First-principles data

r²SCAN+rVV10 predicts that NH3 adsorbed on hydroxylated monoclinic HfO2(001), with 7.6 bridging OH per nm² (coverage 0.95 per nm², intact) (remark: not checked against measurements) has a binding energy to the surface (negative if bound) of -1.19 eV.
RPBE//rev-vdW-DF2 predicts that MoF4 adsorbed on Mo(110) with an B precoverage of 23.2 nm⁻² (simulation cell of 1.12 nm² in the surface plane) (remark: the same calculation in rev-vdW-DF2 missed its lab check on clean surfaces; an adsorbed state may be short-lived; a ligand has nearly left the adsorbed molecule) has a ΔE_ads (negative for stable adsorption) of -2.08 eV and a change in adsorption energy relative to the clean surface (positive = weaker binding) of 0.69 eV.
rev-vdW-DF2 gives SiBr3N(CH3)2 adsorbed on Si-terminated tetragonal MoSi2(112) (remark: this method missed its lab check) a ΔE_ads (negative for stable adsorption) of -1.03 eV and a formation energy relative to CH4(g), NH3(g), SiH4(g), HBr(g) and H2(g) of -1.98 eV.
RPBE-D3//r²SCAN+rVV10 gives atomic F adsorbed on bare bixbyite In2O3(111) (areal density of adsorbates: 0.56 nm⁻²) (remark: not checked against measurements) a binding energy to the surface (negative if bound) of -2.61 eV and an adsorption energy relative to ½ F2 of -1.63 eV.
rev-vdW-DF2 gives Ir(acac)(CO)2 adsorbed on Ir(111) precovered with 6.2 CH3 per nm² (1.61 nm² cell, acac: acetylacetonate) (remark: this method missed its lab check on clean surfaces) a ΔE_ads (negative for stable adsorption) of -1.70 eV and a change in adsorption energy relative to the clean surface (positive = weaker binding) of 1.28 eV.
HSE06-D3//r²SCAN+rVV10 gives benzotriazole adsorbed on hydroxylated monoclinic ZrO2(-111), with 4.5 bridging OH per nm² (molecular adsorbate, areal density 0.75 nm⁻²) (remark: not checked against measurements; at best metastable, as a reacted form is lower in r2SCAN+rVV10; a bond of the surface opens) a binding energy to the surface (negative if bound) of -1.58 eV.
rev-vdW-DF2//r²SCAN+rVV10 predicts that BCl3 adsorbed at the hydroxylated (111) facet of bixbyite-structured Y2O3 bearing 3.1 bridging OH groups per nm² (molecular adsorbate, areal density 0.52 nm⁻²) (remark: not checked against measurements) has a binding energy to the surface (negative if bound) of -3.17 eV.
r²SCAN+rVV10 predicts that ZnMe2 adsorbed on hydroxylated α-Al2O3(0001), with 15.3 bridging OH per nm² (molecular adsorbate, areal density 0.73 nm⁻²) (remark: not checked against measurements) has a binding energy to the surface (negative if bound) of -0.78 eV.
r²SCAN+rVV10 gives Al(CH3)3 adsorbed on the bare GaAs(110) surface (molecular adsorbate, areal density 0.74 nm⁻²) (remark: this method missed its lab check; counts from the monomer, though the vapour can be largely dimers) a binding energy to the surface (negative if bound) of -1.23 eV.
rev-vdW-DF2 predicts that Al(C2H5)2F adsorbed on Al/Ir-terminated IrAl(110) (remark: this method missed its lab check) has a ΔE_ads (negative for stable adsorption) of -2.26 eV and a ΔEf [Al(s), CH4(g), HF(g), H2(g) reference] of -0.75 eV.
r²SCAN+rVV10 gives butanal adsorbed on α-cristobalite SiO2(101) with 2.4 OSiMe3 and 2.4 OH per nm² (coverage 0.61 per nm², intact) (remark: not checked against measurements; distant slab atoms move, so it may depend on the cell's size; one of several forms of this termination; at best metastable, as a reacted form is lower in r2SCAN+rVV10) a binding energy to the surface (negative if bound) of -0.74 eV.
r²SCAN+rVV10//rev-vdW-DF2 predicts that RuF4 adsorbed on Al-terminated RuAl(100) (remark: the same calculation in rev-vdW-DF2 missed its lab check) has a ΔE_ads (negative for stable adsorption) of -8.49 eV and a reaction energy of formation from solid ruthenium, gaseous HF and gaseous H2 of -4.92 eV.
rev-vdW-DF2 predicts that Al(CH3)Br2 adsorbed on Al/Sc-terminated Al3Sc(111) (remark: this method missed its lab check; some starts fell apart, so it may be short-lived) has a ΔE_ads (negative for stable adsorption) of -1.91 eV and a ΔEf [Al(s), HBr(g), CH4(g), H2(g) reference] of -3.43 eV.
vdW-DF2 predicts that SiMe3(OEt) adsorbed on TiN(111), with a full layer of O in the places of the next N, and H on one O in three (coverage 1.08 per nm², intact) (remark: not checked against measurements; an idealized termination) has a binding energy to the surface (negative if bound) of -0.89 eV.
HSE06-D3//r²SCAN+rVV10 predicts that AlMe3 adsorbed on bare wurtzite ZnO(10-10) (coverage 0.75 per nm², intact) (remark: not checked against measurements; counts from the monomer, though the vapour can be largely dimers; at best metastable, as a reacted form is lower in r2SCAN+rVV10) has a binding energy to the surface (negative if bound) of -2.57 eV.
r²SCAN+rVV10 predicts that PH3 adsorbed on hydroxylated hexagonal La2O3(0001), with 10.0 OH per nm² (coverage 0.83 per nm², intact) (remark: not checked against measurements; one of several forms of this termination; the surface is metastable, as it has a lower form; a bond of the surface opens) has a binding energy to the surface (negative if bound) of -0.39 eV.
rev-vdW-DF2 predicts that FeCp2 adsorbed on bare Cu(111) (molecular adsorbate, areal density 1.14 nm⁻²) (remark: the same calculation in r2SCAN+rVV10 missed its lab check) has a binding energy to the surface (negative if bound) of -0.59 eV.
r²SCAN+rVV10 predicts that Hf(MeCp)2Me(OMe) adsorbed on Si(100)-(2×1), with one H on each dimer atom (molecular adsorbate, areal density 0.42 nm⁻²) (remark: not checked against measurements) has a binding energy to the surface (negative if bound) of -0.63 eV.
rev-vdW-DF2 gives Ru(EtCp)(dmpd) adsorbed on Ru(0001) precovered with 1.3 (EtCp) per nm² (1.59 nm² cell, dmpd: 2,4-dimethylpentadienyl) (remark: this method missed its lab check on clean surfaces) a ΔE_ads (negative for stable adsorption) of -1.20 eV and a change in adsorption energy relative to the clean surface (positive = weaker binding) of 0.29 eV.
RPBE//rev-vdW-DF2 gives Al(dmap)Cl2 adsorbed on Al/Ni-terminated NiAl(110) (dmap: 1-dimethylamino-2-propoxide) (remark: the same calculation in rev-vdW-DF2 missed its lab check; an adsorbate has partly split) a ΔE_ads (negative for stable adsorption) of -0.15 eV and a formation energy (against Al(s), CH4(g), H2O(g), NH3(g), HCl(g) and H2(g)) of 1.95 eV.
r²SCAN+rVV10 predicts that AlMe2Cl adsorbed on bare WC(0001), ending in W (molecular adsorbate, areal density 1.14 nm⁻²) (remark: this method missed its lab check; counts from the monomer, though the vapour can be largely dimers; at best metastable, as a reacted form is lower in r2SCAN+rVV10) has a binding energy to the surface (negative if bound) of -2.35 eV.
r²SCAN+rVV10//rev-vdW-DF2 gives TiF4 adsorbed on Si-terminated C54-TiSi2(111) precovered with 8.8 Si per nm² (1.36 nm² cell) (remark: the same calculation in rev-vdW-DF2 missed its lab check on clean surfaces) a ΔE_ads (negative for stable adsorption) of -0.33 eV and a change in adsorption energy relative to the clean surface (positive = weaker binding) of -0.05 eV.
rev-vdW-DF2 gives adsorbed CH3CH2CH3 on Ni–Si-terminated NiSi(010) (lattice constants ordered b < a < c) (remark: this method missed its lab check) a ΔE_ads (negative for stable adsorption) of -0.32 eV and an E_form using CH4 gas and H2 gas as references of 1.02 eV.
RPBE-D3//r²SCAN+rVV10 predicts that CoCp(CO)2 adsorbed on Ge(100)-(2×1), with one H on each dimer atom (molecular adsorbate, areal density 0.78 nm⁻²) (remark: not checked against measurements) has a binding energy to the surface (negative if bound) of -0.41 eV.